NbRh3Zn2 (P4/mmm); r2SCAN; nearest neighbours (Rh–Zn) 2.60 Å; nearest neighbours (Nb–Rh) 2.67 Å
tetragonal Ga4Au3CuBa2 (#115); r2SCAN; nearest neighbours (Au–Ga) 2.59 Å; nearest neighbours (Cu–Ga) 2.59 Å; nearest neighbours (Ba–Cu) 3.46 Å
Sc11Ni4Zn9 (Cmmm); r2SCAN; nearest neighbours (Sc–Ni) 2.53 Å; nearest neighbours (Zn–Zn) 2.69 Å; nearest neighbours (Ni–Zn) 2.72 Å; nearest neighbours (Sc–Zn) 2.84 Å
orthorhombic PdAsS (#60); r2SCAN+rVV10; nearest neighbours (As–S) 2.25 Å; nearest neighbours (Pd–S) 2.35 Å
hexagonal MnHf6P2 (#189); r2SCAN; nearest neighbours (Hf–Mn) 2.57 Å; nearest neighbours (Hf–P) 2.75 Å
ScVSn (P4/nmm); r2SCAN; nearest neighbours (V–Sn) 2.81 Å; nearest neighbours (Sc–Sn) 2.93 Å
trigonal Pu2PoO6 (#164); r2SCAN; nearest neighbours (Pu–O) 2.32 Å; nearest neighbours (Po–O) 2.35 Å
orthorhombic CaSr2Ba3 (#65); r2SCAN; nearest neighbours (Sr–Ca) 4.12 Å; nearest neighbours (Ba–Ba) 4.24 Å
monoclinic MoNaSbO5 (#14); r2SCAN; nearest neighbours (Mo–O) 1.74 Å; nearest neighbours (Sb–O) 1.96 Å; nearest neighbours (Na–O) 2.38 Å
Rb3LiCu2F9 (P-3m1); r2SCAN; nearest neighbours (Cu–F) 1.93 Å; nearest neighbours (Li–F) 2.14 Å; nearest neighbours (Rb–F) 2.83 Å
orthorhombic AlCu2S3 (#44); r2SCAN; nearest neighbours (Al–S) 2.25 Å; nearest neighbours (Cu–S) 2.25 Å
monoclinic GaAcSe3 (#12); r2SCAN+rVV10; nearest neighbours (Ga–Se) 2.37 Å; nearest neighbours (Ac–Se) 3.17 Å